Computed values

compound	space group	case	method	result
NaCrSe2	R-3m	-	r2SCAN	isochoric specific heat at 298 K 0.404 J/(g K)
half-Heusler FeZrTe	-	-	r2SCAN	strongest infrared line 237 cm-1; strongest infrared line's intensity 2579 km/mol; total infrared intensity 2785 km/mol; highest polar longitudinal frequency 318 cm-1
BaRh2P2	I4/mmm	-	r2SCAN	percent change of axes for 1 percent of volume (a) 0.25; percent change of axes for 1 percent of volume (c) 0.49
La3MgNi8	R3m	-	r2SCAN	resistivity at 300 K (a) 57 μΩ cm; resistivity at 300 K (c) 120 μΩ cm
Y2Ga6Al	P-3m1	-	r2SCAN	resistivity rise at 300 K 0.35 % per K; resistivity at 77 K 4.0 μΩ cm; resistivity of 8nm wire along best of three axes at 300 K 38 μΩ cm; current weighted mean free path at 300 K 9.3 nm; Drude lifetime at 300 K 9.8 fs; electronic thermal conductivity by Wiedemann Franz at 300 K 33 W/(m K)
TlTmSe2	R-3m	-	r²SCAN+rVV10	isochoric specific heat at 298 K 0.183 J/(g K)
Ca2SnMoO6	P21/c	-	r²SCAN and HSE06	static permittivity 18.9
NaMgH3	Pnma	at 300 K	r2SCAN	lattice thermal conductivity within one 100 nm grain (a) 4.3 W/(m K); lattice thermal conductivity within one 100 nm grain (b) 4.2 W/(m K); lattice thermal conductivity within one 100 nm grain (c) 3.9 W/(m K)
CuMg14AlO16	Pmmm	-	r2SCAN	strongest infrared line 342 cm-1; strongest infrared line's intensity 2712 km/mol; total infrared intensity 19695 km/mol; highest polar longitudinal frequency 775 cm-1
Sr6Se5S	C2/m	electrons	HSE06 + spin-orbit coupling	Seebeck coefficient at 900 K (doping 1e+18 per cm³) -628 μV/K; Seebeck coefficient at 900 K (doping 1e+19 per cm³) -430 μV/K; Seebeck coefficient at 900 K (doping 1e+20 per cm³) -237 μV/K; Seebeck coefficient at 900 K (doping 1e+21 per cm³) -78 μV/K
Ba2V2O7	P-1	-	r2SCAN	mean phonon frequency (Ba) 97 cm-1; mean phonon frequency (V) 393 cm-1; mean phonon frequency (O) 413 cm-1
Hf3N4	Fd-3m	-	r2SCAN	vibrational free energy (50 K) 66 meV/atom; vibrational free energy (100 K) 64 meV/atom; vibrational free energy (200 K) 54 meV/atom; vibrational free energy (298 K) 36 meV/atom; vibrational free energy (600 K) -54 meV/atom; vibrational free energy (1000 K) -229 meV/atom